KTaO3(110) (Pm-3m)/BaTiO3(11-20) (R3m) interface by r²SCAN+rVV10 with HSE06 band edges → valence offset (film less substrate) -0.0439 eV, conduction offset (film less substrate) -0.281 eV
RbCl(100) (Fm-3m)/Mg3NF3(100) (Pm-3m) interface by r²SCAN+rVV10 with HSE06 band edges → valence offset (film less substrate) -1.88 eV, conduction offset (film less substrate) -1.07 eV
SrS(100) (Fm-3m)/AuI(001) (P42/ncm) interface by r²SCAN+rVV10 with HSE06 band edges → valence offset (film less substrate) -0.113 eV, conduction offset (film less substrate) 1.20 eV
Fm-3m NaI(100) on P63mc BeO(11-20) by r²SCAN+rVV10 with HSE06 band edges → valence offset (film less substrate) 2.41 eV, conduction offset (film less substrate) -2.71 eV